First-principles data

r²SCAN+U gives silver iron molybdenum oxide (AgFe2Mo3O12) (P-1) an elastic stiffness constant C24 of -2.4 GPa, an elastic stiffness constant C25 of -7.0 GPa, an elastic stiffness constant C26 of 8.6 GPa, an elastic stiffness constant C34 of -0.7 GPa, an elastic stiffness constant C35 of -15.8 GPa and an elastic stiffness constant C36 of -3.4 GPa.

r²SCAN+U gives CoTi3Sn2(PO4)6 (P1) an elastic stiffness constant C24 of -3.9 GPa, an elastic stiffness constant C25 of -3.2 GPa, an elastic stiffness constant C26 of -0.3 GPa, an elastic stiffness constant C34 of 0.4 GPa, an elastic stiffness constant C35 of 0.1 GPa and an elastic stiffness constant C36 of 0.0 GPa.